- (01-12) surface of α-AlF3 at its pentacoordinate site, top Al atom (originally bonded to 5 F) carrying 1 NMe3, surface area of 1.92 nm² per cell: r2SCAN+rVV10 Bader net atomic charge (NAC) of Al 2.64 e, net Bader charge of all ligands 0.08 e, Δz(Al), outward positive 0.40 Å, shortest surface bond of the Al atom 1.78 Å, residual coordination number of the Al atom to the surface 5